First-principles data

| Compound | Symmetry | System | Theory | Wavenumber below which modes carry 50% of the heat in a polycrystal with 100 nm grains [1/cm] | Wavenumber below which modes carry 90% of the heat in a polycrystal with 100 nm grains [1/cm] |
|---|---|---|---|---|---|
| SrAl2Se2S2 | Cccm | at 300 K | r2SCAN+rVV10 | 61 | 183 |